Calculated properties

m-Hf₀.₅Zr₀.₅O₂ (010) slab in vacuum (P21/c, 6 cation layers), Hf and Zr in alternate planes, 2×1 cell, bare by one-shot HSE06 on r2SCAN+rVV10 orbitals and geometries (remark: not checked against measurements; the k-mesh can miss a band edge) → ionization energy averaged over both surfaces 9.00 eV, electron affinity χ (two-surface average) 3.67 eV, calculated E_gap (counting any surface states) 5.33 eV
unsupported 3-cation-layer (111) slab cleaved from ferroelectric o-ZrO₂ (Pca21), polar axis c, with 4 H2O taken up on each face and 1 × (H⁺ taken off on the positive face and H⁺ added on the negative face) per 46 Å² cell by one-shot HSE06 on r2SCAN+rVV10 orbitals and geometries (remark: not checked against measurements; some molecules are loosely bound and turn easily; sensitive to the arrangement of H; the k-mesh can miss a band edge) → ionisation energy of the positively polarised face 7.00 eV, IE of the P⁻ face 6.41 eV, electron affinity (positive polarization face) 1.06 eV, electron affinity E_vac − EC on the side with negative bound polarization charge 0.47 eV, calculated E_gap (counting any surface states) 5.94 eV